Calculated properties

When monoclinic SnCs<sub>4</sub>GeI<sub>11</sub>Cl (Cm) is calculated with r2SCAN (remark: doubtful: the gap is so narrow that the bands may be inverted), the average electron effective mass is 0.26 m₀. When a (10-10)-oriented surface of hexagonal GaP (slab thickness = 16.8 Å) is calculated with PBE, the mean distance to the closest neighbouring atom is 2.355 angstrom, the film thickness t from the outermost nuclear positions is 15.00 angstrom and the shortest interatomic distance d<sub>min</sub> is 2.271 angstrom. When the neutral Cd vacancy in monoclinic CdMg<sub>3</sub>O<sub>4</sub> (cadmium magnesium oxide) (Pm) (supercell of 32 atoms) is calculated with PBEsol, the net μ<sub>spin</sub> per cell is 2 μB and the maximum spin magnetic moment on a single atom is 0.319 μB. When a (0001)-oriented surface of 4H-Ge (13.1 Å thick hydrogen-passivated film) is calculated with PBE, the CBM depth below vacuum is 3.90 eV. When a F dopant on an O site (4-fold site) in rhombohedral ZnSc<sub>2</sub>GeO<sub>6</sub> (R3) (with 4.17% fluorine) is calculated with PW91, the net μ<sub>spin</sub> per cell is 1 μB and the maximum spin magnetic moment on a single atom is 0.340 μB. We ran LDA on Hf substituting for Nb in Nb2W2Mo (I4/mmm) (25% Hf) and found that its unit cell dimension a is 3.179 angstrom, its lattice parameter c is 16.02 angstrom, its average distance from the impurity site to the 8 nearest atoms is 2.792 angstrom and its ΔV/V (per-atom volumes) is 1.224 %. We ran LDA on a two-dimensional structure of rhombohedral GeIn<sub>2</sub>Te<sub>4</sub> (R-3m) (2L) (remark: doubtful: the result may owe much to the strain of another method's geometry) and found that its density of states within about 0.2 eV of the Fermi energy is 0.249 states/eV per atom. We ran RPBE on orthorhombic Ni<sub>2</sub>GeSi (Pmn2<sub>1</sub>) and found that its density of states within about 0.2 eV of the Fermi energy is 0.317 states/eV per atom. We ran PBEsol on a (10-10)-oriented surface of ω-Ti (slab thickness = 14.5 Å) and found that its density of states within about 0.2 eV of the Fermi energy is 1.229 states/eV per atom. When a (001)-oriented surface of monoclinic LuNbO<sub>4</sub> (lutetium niobium oxide) (P2<sub>1</sub>) (slab thickness = 10.7 Å) is calculated with PBE, the CBM depth below vacuum is 1.32 eV. When the neutral Ti vacancy (site 1 of 3) in monoclinic HfTiN<sub>2</sub> (hafnium titanium nitride) (C2) (supercell size: 36 atoms, reference: pure elements) is calculated with MACE-MPA-0 (machine-learned potential), the formation energy E<sub>f</sub> is 2.56 eV. When SnSiGeO6 (P1) is calculated with SevenNet-0 (machine-learned potential), the bulk modulus is 29 GPa. Experiment gives Mg0.5Zn0.5O (alloy) a band gap of 4.5 eV (film). We ran r2SCAN+D4 on trigonal MgZnO<sub>2</sub> (magnesium zinc oxide) (P3m1) and found that its computed widest gap in the density of states around E<sub>F</sub> is 1.988 eV and its computed energy gap between occupied and unoccupied states is 1.988 eV. We ran LDA on a two-dimensional structure of rhombohedral TiCrCl<sub>6</sub> (titanium chromium chloride) (R3) (2L) and found that its E<sub>vac</sub> − E<sub>F</sub> is 5.43 eV. We ran optB88-vdW on tetragonal PbB<sub>2</sub>C<sub>2</sub> (I4/mcm) and found that its cell volume per atom is 12.4 Å3/atom. We ran PBE on hexagonal Be (P6<sub>3</sub>/mmc) and found that its density of states within about 0.2 eV of the Fermi energy is 0.068 states/eV per atom.